Computed values

Crystal & Space group & Case & Method & Result \\
\hline
La2AgCuSe4 & Pma2 & - & SevenNet-0 (machine-learned potential) & highest Γ-point phonon frequency of the simulation cell 191.8 cm⁻¹ \\
cubic ordered GaSb$_{0.25}$P$_{0.75}$ & P$\bar{4}$3m & - & MACE-MPA-0 (machine-learned potential) & highest Γ-point phonon frequency of the simulation cell 329.3 cm⁻¹ \\
trigonal SiGe$_{5}$C$_{6}$ & P31m & - & PBEsol & highest Γ-point phonon frequency of the simulation cell 785.9 cm⁻¹; formation energy referenced to the P63mc phases of SiC and GeC 1.437 meV per atom; hole effective mass (harmonic mean over directions) 0.505 mₑ; shear modulus (VRH average) 158.9 GPa; VRH Young's modulus 373.8 GPa; Voigt-Reuss-Hill Poisson ratio ν$_{VRH}$ 0.176 \\
rhombohedral ordered Hg$_{0.2}$Zn$_{0.8}$Se$_{0.1}$S$_{0.5}$Te$_{0.4}$ & R3m & - & PBEsol & highest Γ-point phonon frequency of the simulation cell 324.1 cm⁻¹ \\
TiSnO4 & P63mc & - & PBEsol & highest Γ-point phonon frequency of the simulation cell 973.0 cm⁻¹ \\
trigonal ordered Mg$_{0.5}$Zn$_{4.5}$SnO$_{6}$ & P31m & - & MACE-MPA-0 (machine-learned potential) & highest Γ-point phonon frequency of the simulation cell 518.1 cm⁻¹ \\
rhombohedral ordered Zn$_{0.5}$Cd$_{0.5}$PO$_{3}$ & R3 & - & SevenNet-0+D3(BJ) (machine-learned potential) & highest Γ-point phonon frequency of the simulation cell 1151 cm⁻¹ \\
trigonal Ga$_{3}$In$_{2}$AlAs$_{6}$ & P31m & - & PET-OMAD-S+D3(BJ) (machine-learned potential) & highest Γ-point phonon frequency of the simulation cell 367.6 cm⁻¹; formation energy referenced to the P3m1 phases of InGaAs$_{2}$ and AlGaAs$_{2}$ -5.033 meV per atom \\
HfNbV₂O₈ & Pmmm & - & PET-OMat-S (machine-learned potential) & highest Γ-point phonon frequency of the simulation cell 763.8 cm⁻¹ \\
ZrF2 & - & sheet & PBE & highest Γ-point phonon frequency of the simulation cell 501.1 cm⁻¹ \\
monoclinic ordered In$_{0.75}$Al$_{0.25}$N & Pm & - & GFN1-xTB (tight binding) & highest Γ-point phonon frequency of the simulation cell 472.8 cm⁻¹ \\
rhombohedral ordered NaSbSe$_{1.75}$S$_{0.25}$ & R3m & - & PET-OMat-S (machine-learned potential) & highest Γ-point phonon frequency of the simulation cell 198.5 cm⁻¹ \\
cubic ordered Al$_{0.25}$In$_{0.75}$Sb & P$\bar{4}$3m & - & PBEsol & highest Γ-point phonon frequency of the simulation cell 291.0 cm⁻¹ \\
rock-salt BaSe & Fm$\bar{3}$m & - & PBEsol & highest Γ-point phonon frequency of the simulation cell 119.0 cm⁻¹ \\
CsBiF4 & R-3m & - & SevenNet-0 (machine-learned potential) & highest Γ-point phonon frequency of the simulation cell 410.0 cm⁻¹ \\
trigonal ordered Sn$_{0.25}$Si$_{0.5}$Ge$_{0.25}$ & P3m1 & - & PBE & highest Γ-point phonon frequency of the simulation cell 368.4 cm⁻¹ \\
tetragonal ordered Hf$_{0.25}$Zr$_{0.25}$Ti$_{0.5}$O$_{2}$ & I$\bar{4}$ & - & PBE & highest Γ-point phonon frequency of the simulation cell 751.0 cm⁻¹ \\
Hg2TeSe & P-4m2 & - & Stillinger-Weber (force field) & highest Γ-point phonon frequency of the simulation cell 205.3 cm⁻¹; formation energy referenced to the F$\bar{4}$3m phases of HgTe and HgSe 8.210 meV per atom \\
SbOBr & - & free-standing 2D crystal & LDA & highest Γ-point phonon frequency of the simulation cell 536.3 cm⁻¹ \\
chalcopyrite GaCuS$_{2}$ & - & - & PBEsol & highest Γ-point phonon frequency of the simulation cell 355.2 cm⁻¹ \\
cubic ordered SnSe$_{0.75}$S$_{0.25}$ & Pm$\bar{3}$m & - & SevenNet-0 (machine-learned potential) & highest Γ-point phonon frequency of the simulation cell 62.97 cm⁻¹ \\
rhombohedral WMoTa$_{2}$O$_{11}$ & R3m & - & MACE-MPA-0+D3(BJ) (machine-learned potential) & highest Γ-point phonon frequency of the simulation cell 998.4 cm⁻¹; formation energy referenced to the R$\bar{3}$m phases of Ta$_{2}$Mo$_{2}$O$_{11}$ and Ta$_{2}$W$_{2}$O$_{11}$ -0.319 meV per atom \\
InGaAl2N4 & Pm & - & PBEsol & highest Γ-point phonon frequency of the simulation cell 757.5 cm⁻¹; formation energy referenced to the Pmn21 phases of GaAlN$_{2}$ and InAlN$_{2}$ 20.59 meV per atom \\
InAlP2 & P3m1 & - & MACE-MPA-0 (machine-learned potential) & highest Γ-point phonon frequency of the simulation cell 399.2 cm⁻¹ \\
cubic ordered Al$_{0.25}$Ga$_{0.75}$P & P$\bar{4}$3m & - & LDA & highest Γ-point phonon frequency of the simulation cell 438.4 cm⁻¹; formation energy referenced to the F$\bar{4}$3m phases of GaP and AlP 2.386 meV per atom \\
tetragonal Al$_{4}$Bi$_{2}$ScLaO$_{12}$ & P$\bar{4}$2m & - & SevenNet-0+D3(BJ) (machine-learned potential) & highest Γ-point phonon frequency of the simulation cell 797.5 cm⁻¹ \\
Al$_{4}$TeSeSO & - & free-standing 2D crystal & PBEsol & highest Γ-point phonon frequency of the simulation cell 565.7 cm⁻¹; mixing enthalpy ΔH$_{mix}$ with respect to Al$_{4}$TeSeS$_{2}$ and Al$_{4}$TeSeO$_{2}$ in the same 2D structure 26.82 meV per atom \\
monoclinic Al$_{2}$InScO$_{6}$ & Cm & - & MACE-MPA-0 (machine-learned potential) & highest Γ-point phonon frequency of the simulation cell 712.5 cm⁻¹ \\
TlInF6 & R-3 & - & PBE & highest Γ-point phonon frequency of the simulation cell 530.7 cm⁻¹; formation energy referenced to the R$\bar{3}$c phases of InF$_{3}$ and TlF$_{3}$ 4.506 meV per atom \\
Li2BrCl & P4/mmm & - & PBEsol & highest Γ-point phonon frequency of the simulation cell 277.3 cm⁻¹; formation energy referenced to the Fm$\bar{3}$m phases of LiCl and LiBr 15.40 meV per atom \\
ferroelectric LiTaO3 & R3c & - & MACE-MPA-0+D3(BJ) (machine-learned potential) & highest Γ-point phonon frequency of the simulation cell 906.1 cm⁻¹ \\
In2AlGaP3As & Pmm2 & - & PBE & highest Γ-point phonon frequency of the simulation cell 378.0 cm⁻¹; formation energy referenced to the Pmm2 phases of In$_{2}$Al$_{2}$P$_{3}$As and In$_{2}$Ga$_{2}$P$_{3}$As 4.612 meV per atom \\